First-principles data

Zr2S3 (P-31c) was studied in WC, where its DOS within ~0.4 eV of EF equals 0.461 states/eV per atom. the (10-10) Au5Ag surface (P-62m) (12.9 Å thick film) was studied in GGA-PBEsol, where its work function φ equals 5.02 eV. the (110) W3RuIr2 surface (P4/mmm) (7.8 Å thick film) was studied in HSE (remark: doubtful: it includes the strain energy of another functional's geometry), where its specific surface energy equals 3.76 J/m^2. Within GGA-PBEsol, Y4TeSSe4 (Cm) is found to have an average volume per atom of 28.0 Å^3/atom.